InGaZnO₄ with an amorphous structure, O atom (of a hydroxyl; neighbours Zn at 1.93 Å (which has 4 O), Ga at 1.96 Å (6 O); H at 0.992 Å; 0.99 Å from the defect) at interstitial H (charge -1; as a hydroxyl; nearest metals Zn at 2.2 Å, Ga at 2.2 Å, Ga at 2.6 Å, Zn at 2.8 Å and In at 3.1 Å) by r2SCAN ΔSCF (remark: a learned potential made the glass; metals trap two of the electrons, and in HSE06 such forms are almost never as stable as charge +1; includes a lasting rearrangement of the glass; without the cell's charged background, about 0.2 eV higher per unit of positive charge) -> core-level O 1s binding-energy shift (relative to its element's mean in the defect-free film) 0.59 eV